Simulation summary

gallium(III) nitride, Rh interstitial defect, charge 0, spin 1/2, about C1 symmetry, nucleus: Ga with 4 N at 1.89 to 2.12 Å and 1 Rh at 2.30 Å, 2.3 Å from the atom with the most spin by DD-PBE0 on HSE06 geometries (remark: the isotropic part lacks core polarization) -> Fermi contact term for ⁶⁹Ga -64.3 MHz, Ga-69 dipolar hyperfine constant A_dip (A∥ = A_iso + 2A_dip) 4.91 MHz
β-gallia, Sr substitutional on Ga, charge +1, spin 1, on the Ga site with 6 O at a mean 2.00 Å, about Cs symmetry, nucleus: Ga with 6 O at 1.93 to 2.08 Å, 4.11 Å from the atom with the most spin, mean of 2 alike by HSE06 (remark: a lower, rearranged state exists; the isotropic part lacks core polarization) -> Fermi contact term for ⁶⁹Ga -16.0 MHz, Ga-69 dipolar hyperfine constant A_dip (A∥ = A_iso + 2A_dip) 1.11 MHz
gallium(III) phosphide, Au substitutional on Ga, charge -1, spin 1/2, about Cs symmetry, nucleus: Ga with 4 P at 2.35 to 2.38 Å, 5.87 Å from the atom with the most spin, mean of 2 alike by HSE06 (remark: the isotropic part lacks core polarization) -> Fermi contact term for ⁶⁹Ga 35.1 MHz, Ga-69 dipolar hyperfine constant A_dip (A∥ = A_iso + 2A_dip) 5.64 MHz
gallium(III) arsenide, N–O complex (N_As–O_As), charge 0, spin 1/2, about Cs symmetry, nucleus: Ga with 1 N at 2.07 Å and 2 As at 2.55 Å, with the most spin by r2SCAN on HSE06 geometries (remark: this charge is never the stable one; the isotropic part lacks core polarization; in a test radical the isotropic part was over 25% off the all-electron value) -> Fermi contact term for ⁶⁹Ga 2258 MHz, Ga-69 dipolar hyperfine constant A_dip (A∥ = A_iso + 2A_dip) 71.1 MHz